{"compound": "H2* dissociation to 2 H* on NiSi2(111) (Si-terminated, 9.5 Cl/nm² precoverage)", "system": "supercell area of 1.15 nm²", "method": "optB88-vdW//rev-vdW-DF2", "remark": "not checked against measurements; the surface itself rearranges", "reaction energy relative to isolated adsorbed species, without coadsorbate interactions [eV]": -0.14}
{"compound": "reaction Rh(CH2CHCH2)(CO)2* + H* → Rh(CO)2* + CH3CHCH2* on the Rh(100) surface", "method": "RPBE//rev-vdW-DF2", "remark": "this method puts whole depositions too far uphill", "reaction energy relative to isolated adsorbed species, without coadsorbate interactions [eV]": -0.25}
{"compound": "elementary step CH3NCH* → CH2NCH* + H* on the Si-precovered (7.6 per nm²) Si-terminated IrSi(011) surface, axes b < a < c", "system": "supercell area of 1.57 nm²", "method": "RPBE//rev-vdW-DF2", "remark": "not checked against measurements", "reaction energy relative to isolated adsorbed species, without coadsorbate interactions [eV]": 0.37}
{"compound": "bond scission of adsorbed CH3C(CH2)2NH2 that gives CH3C(CH)(CH2)NH2* and H* on platinum (111)", "method": "rev-vdW-DF2", "remark": "not checked against measurements", "reaction energy relative to isolated adsorbed species, without coadsorbate interactions [eV]": 0.64}
{"compound": "Al(acac)(CH3)2* → Al(CH3)2* + acac* on Ni(111)", "system": "acac: acetylacetonate", "method": "optB88-vdW//rev-vdW-DF2", "remark": "this method puts whole depositions too far uphill; a pose with a barely broken bond is lower", "reaction energy relative to isolated adsorbed species, without coadsorbate interactions [eV]": 0.84}
{"compound": "Ru(10-10) with 1.1 F per nm² on its terrace", "system": "etch step *RuF4 + *F → RuF5(g) (the Ru is an adatom, and takes F from the terrace), 0.92 nm² cell", "method": "RPBE//r²SCAN+rVV10", "remark": "not checked against measurements; its electronic state is in doubt; r2SCAN+rVV10's magnetism here may be an artefact", "reaction energy to the adsorbed product in its most stable configuration found [eV]": 0.18}
{"compound": "reaction Ta(N(CH3)2)5* + H* → Ta(N(CH3)2)4* + HN(CH3)2* on N-terminated ε-TaN(10-11)", "method": "rev-vdW-DF2", "remark": "this method puts whole depositions too far uphill", "reaction energy relative to isolated adsorbed species, without coadsorbate interactions [eV]": -1.59}
{"compound": "AlH2* → AlH* + H* step on the (001) face of Al/Cu-terminated η2-CuAl, indexed with b < c < a", "method": "rev-vdW-DF2", "remark": "this method puts whole depositions too far uphill", "reaction energy relative to isolated adsorbed species, without coadsorbate interactions [eV]": 0.04}
{"compound": "the reaction CH3C(CH2)NH2* → CH3C(CH)NH2* + H* on Co/Si-terminated CoSi2(110)", "method": "optB88-vdW//rev-vdW-DF2", "remark": "not checked against measurements", "reaction energy relative to isolated adsorbed species, without coadsorbate interactions [eV]": 0.29}
{"compound": "4H-SiC(000-1) with bilayer-height steps and H termination away from the reaction site", "system": "reaction BH2* → BH* + H* (decomposition of an adsorbed fragment; the group's H moves to a surface Si atom that is two bonds from its site) at two neighbouring atoms of a step's edge (Si-BH2 and bare Si), 2.62 nm² supercell", "method": "r²SCAN+rVV10", "remark": "not checked against measurements", "reaction energy (negative = exothermic) [eV]": 0.47}
{"compound": "the reaction cyclo[CCHCH(O)CHCH]* + O* → cyclo[CCCHCH(O)CH]* + OH* on Ir(100)", "method": "rev-vdW-DF2", "remark": "not checked against measurements", "reaction energy relative to isolated adsorbed species, without coadsorbate interactions [eV]": -0.11}
{"compound": "splitting of Mo(CO)2* into Mo(CO)* and CO* on the Mo5Si3(110) surface with silicon as the outermost layer", "method": "rev-vdW-DF2", "remark": "this method puts whole depositions too far uphill", "reaction energy relative to isolated adsorbed species, without coadsorbate interactions [eV]": 0.00}
{"compound": "AlH2(N(CH3)2)* → AlH2* + N(CH3)2* on the Al-terminated NiAl(100) surface", "method": "optB88-vdW//rev-vdW-DF2", "remark": "this method puts whole depositions too far uphill", "reaction energy relative to isolated adsorbed species, without coadsorbate interactions [eV]": 0.09}
{"compound": "splitting of surface-bound CH3CH2CH2 into surface-bound CH3CHCH2 and one hydrogen adatom on the molybdenum/silicon-terminated (110) face of tetragonal MoSi2", "method": "RPBE//rev-vdW-DF2", "remark": "not checked against measurements", "reaction energy relative to isolated adsorbed species, without coadsorbate interactions [eV]": 0.30}
{"compound": "α-cristobalite SiO2(101) with a single-silanol density of 4.9 nm⁻²", "system": "reaction O-AlMeCl* + NH3 → O-AlMe(NH2)* + HCl (co-reactant's ligand exchange; following O-H* + AlMe2Cl → O-AlMeCl* + CH4; the grafted Al is bonded to one O and one OH of the surface), cell area 1.63 nm²", "method": "HSE06-D3(BJ)//r²SCAN+rVV10", "remark": "not checked against measurements", "reaction energy ΔE at the best site sampled, with reactants and products at infinite separation [eV]": 0.83}
{"compound": "reaction Al(C2H5)3Cl* + ZrCpCl2* → Zr(C2H5)CpCl2* + Al(C2H5)2Cl* on Al-terminated D023-ZrAl3(110)", "method": "RPBE//rev-vdW-DF2", "remark": "this method puts whole depositions too far uphill; a bond is so stretched that an adsorbate may be little more than its pieces", "reaction energy relative to isolated adsorbed species, without coadsorbate interactions [eV]": 0.46}
{"compound": "amorphous SiBCN (hydrogen content 8 at.%, cell composition Si28B24N54C8H10)", "system": "reaction B-N + HBr → B-Br + H-N of one molecule with one B-N bond, lowest located in a site search for this bond type", "method": "PBE0-D3(BJ) on r²SCAN+rVV10 geometries", "remark": "the same calculation in r2SCAN+rVV10 missed its lab check on reaction energies; the glass is a bond-switching model; this glass's gap and easiest reactions may be those of defects; the attacked bond doesn't fully break", "energy of the product minus that of the free molecule plus the empty glass [eV]": -2.14}
{"compound": "Ta(110) clean surface", "system": "reaction Ti(NMe2)4 → Ti(NMe2)3* + NMe2* (dissociative adsorption), 1.23 nm² supercell", "method": "rev-vdW-DF2//r²SCAN+rVV10", "remark": "not checked against measurements", "product energy referenced to the separated reactants, at the energetically preferred site found [eV]": -3.21}
{"compound": "Hf2Si2O5N2 with an amorphous structure", "system": "reaction Si-O + NH3 → Si-NH2 + H-O of one molecule with one Si-O bond, avg. over 3 typical bond sites", "method": "PBE0-D3(BJ) on r²SCAN+rVV10 geometries", "remark": "the same calculation in r2SCAN+rVV10 missed its lab check on reaction energies; a learned potential made the glass; the search is unsure in glasses with a metal; at some sites it includes a lasting rearrangement of the glass", "energy of the product minus that of the free molecule plus the empty glass [eV]": 0.76}
{"compound": "reaction ZrCp2Cl2* + SiH3* → ZrCp2Cl* + SiH3Cl* on Si-terminated ZrSi2(021) (axes c < a < b)", "method": "RPBE//rev-vdW-DF2", "remark": "this method puts whole depositions too far uphill", "reaction energy relative to isolated adsorbed species, without coadsorbate interactions [eV]": 0.75}
{"compound": "the reaction Si3H8* → SiH3SiHSiH3* + H* on Si-terminated NbSi2(10-12) precovered with 7.8 CH3O per nm²", "system": "1.53 nm² cell", "method": "RPBE//rev-vdW-DF2", "remark": "not checked against measurements; the surface itself rearranges; an adsorbed state may be short-lived; it may split as it lands; the layer rearranges into a higher form than its reference, and a lower one may exist", "reaction energy relative to isolated adsorbed species, without coadsorbate interactions [eV]": 2.20}
{"compound": "La2Si2O7 with an amorphous structure", "system": "reaction Si-O + H2 → Si-H + H-O of one molecule with one Si-O bond, scission of one typical 1.61 Å bond, first shell of attacked Si: 4 O, of departing O: 1 Si + 2 La, O-centered angles involving this bond 95° and 139°", "method": "PBE0-D3(BJ) on r²SCAN+rVV10 geometries", "remark": "the same calculation in r2SCAN+rVV10 missed its lab check on reaction energies; a learned potential made the glass; other bonds change too; the search is unsure in glasses with a metal; the attacked bond doesn't fully break", "energy of the product minus that of the free molecule plus the empty glass [eV]": 1.33}
{"compound": "reaction Hf(NH2)(Cp)* → Hf(Cp)* + NH2* on Hf/N-terminated HfN(100)", "method": "rev-vdW-DF2", "remark": "this method puts whole depositions too far uphill", "reaction energy relative to isolated adsorbed species, without coadsorbate interactions [eV]": 1.24}
{"compound": "the reaction Al(C2H5)2(dmap)* → Al(C2H5)(dmap)* + C2H5* on Al-terminated Ni2Al3(10-11)", "system": "dmap: 1-dimethylamino-2-propoxide", "method": "rev-vdW-DF2", "remark": "this method puts whole depositions too far uphill", "reaction energy relative to isolated adsorbed species, without coadsorbate interactions [eV]": -0.62}